Q: What does DFT (r2SCAN) give for Fe3Zn (space group Cmmm)?
A: The average Bader volume per Fe atom is 12.0 Å³ and the average Bader volume per Zn atom is 12.7 Å³.

Task: estimate the r²SCAN+rVV10 result for Ba3AuO (space group C2/m).
Answer: D(EF) 0.69 per eV per atom

Task: estimate the DFT (r2SCAN) result for antiperovskite Sc3TlC.
Answer: number of 3d electrons per scandium atom in filled states 1.7, occupied Sc 3d band center relative to the Fermi level -2.02 eV, number of 6s electrons per thallium atom in filled states 1.4, occupied Tl 6s band center relative to the Fermi level -7.03 eV, number of 6p electrons per thallium atom in filled states 2.9 and occupied Tl 6p band center relative to the Fermi level -1.61 eV

Q: What does r²SCAN shifted to the HSE06 gap give for RbNaReH9 (space group Pnma)?
A: The photon energy hν at the 1 per micron onset of direct absorption is 6.69 eV, the calculated absorption onset relative to the band gap is 0.07 eV, the photon energy hν at the 10 per micron onset of direct absorption is 6.87 eV, the α_direct at λ = 589 nm is 0.00 per μm and the theoretical maximum power conversion efficiency of a 0.5 μm thick solar cell from direct absorption is 0.0 %.

Task: estimate the DFT (r2SCAN) result for ZrCuGa (space group P63/mmc).
Answer: reflectivity for light of wavelength 450 nm 39 %, reflectivity for light of wavelength 550 nm 42 %, reflectivity for light of wavelength 633 nm 48 % and reflectivity for light of wavelength 650 nm 49 %

Q: What does DFT (r2SCAN) give for C10H16Cl3N5Os (space group C2/c)?
A: The r2SCAN band gap without spin-orbit coupling is 2.10 eV.

Task: estimate the DFT (r2SCAN) result for CsNa2Cu3P2 (space group R-3m).
Answer: unsigned quadrupole coupling constant (QCC) of Na 4.13 MHz, highest-frequency Na NQR line 2.06 MHz, principal component of the electric field gradient at the copper site -8.74 ×10²¹ V/m², asymmetry parameter η of the Cu EFG tensor 0.13, unsigned quadrupole coupling constant (QCC) of Cu 46.5 MHz and highest-frequency Cu NQR line 23.3 MHz

Q: What does DFT (r2SCAN) give for ordered Mg0.75Zn0.25Ga (space group C2/m)?
A: The average Bader volume per Mg atom is 7.0 Å³, the average Bader volume per Zn atom is 22.2 Å³ and the average Bader volume per Ga atom is 26.6 Å³.

Q: What does r²SCAN+rVV10 give for KNa2Mg2H7 (space group I4/mmm)?
A: The effective mass of electrons is 0.49 m0.

Task: estimate the r²SCAN+rVV10 shifted to the HSE06 gap result for InGa4S7 (space group Pmn21).
Answer: calculated absorption onset relative to the band gap 0.05 eV, photon energy hν at the 10 per micron onset of direct absorption 2.80 eV, α_direct at λ = 589 nm 3.1 per μm and theoretical maximum power conversion efficiency of a 0.5 μm thick solar cell from direct absorption 24.4 %

Q: What does DFT (r2SCAN) give for Nb2FeNiSn2 (space group I-42d)?
A: The stiffness matrix element C11 is 301 GPa, the stiffness matrix element C12 is 94.0 GPa, the stiffness matrix element C13 is 94.3 GPa, the stiffness matrix element C33 is 305 GPa, the stiffness matrix element C44 is 70.6 GPa and the stiffness matrix element C66 is 67.2 GPa.

Q: What does DFT (r2SCAN) give for LaCu2Al4Si (space group Pmm2)?
A: The La-5d N(EF) per eV per La atom is 0.34, the La-4f N(EF) per eV per La atom is 0.063, the Cu-3d N(EF) per eV per Cu atom is 0.064, the Al-3p N(EF) per eV per Al atom is 0.15 and the Si-3p N(EF) per eV per Si atom is 0.21.